First-principles data

Ga2NSb in Pmc21, at 8 GPa / HSEsol+SOC / average volume per atom 17 Å^3/atom
AgSbS in C2/m, monoclinic, at 6 GPa / DFT-LDA / average volume per atom 20 Å^3/atom
Ag<sub>2</sub>InAlTe<sub>4</sub> in I-4, tetragonal / r2SCAN meta-GGA / average volume per atom 32 Å^3/atom
Hf<sub>2</sub>Mn<sub>2</sub>Al<sub>3</sub> in P6/mmm, hexagonal / HSE06 hybrid DFT (remark: not the ground state) / average volume per atom 18 Å^3/atom
KBiTe2 in R-3m / PET-OMAD-S (machine-learned potential) / average volume per atom 36 Å^3/atom
NaBe<sub>4</sub>As<sub>3</sub> in P4/mmm, tetragonal / DFT (PBEsol) / average volume per atom 16 Å^3/atom
Mg<sub>3</sub>Sc<sub>4</sub>Ir in P4/mmm, tetragonal / DFT (PBEsol) / average volume per atom 21 Å^3/atom
K₄SeSO₆ in P3m1, no. 156 / r2SCAN meta-GGA / average volume per atom 18 Å^3/atom
TiW<sub>2</sub>N<sub>3</sub> in P6<sub>3</sub>mc, hexagonal / DFT (PBEsol) / average volume per atom 12 Å^3/atom
MgZn<sub>3</sub>Si<sub>4</sub>O<sub>12</sub> in C2, monoclinic / r2SCAN meta-GGA / average volume per atom 14 Å^3/atom
Ta<sub>2</sub>VN<sub>3</sub> in P-62c, hexagonal / OFR2 / average volume per atom 11 Å^3/atom
NaBe<sub>4</sub>Sb<sub>3</sub> in R-3m, rhombohedral / r2SCAN meta-GGA / average volume per atom 20 Å^3/atom